First-principles data

HSE06 run on tetragonal (P42/nmc) Hf0.5Zr0.5O2:Ga with Ga at a cation-site fraction of 18.8% and compensating V_O at an O-site fraction of 4.69%, stress-free, one quasi-random Hf13Zr13Ga6O61 cell (remark: not checked against measurements; the tetragonal cell is distorted, and is tetragonal only on average) finished: ε_∞ (mean) = 4.33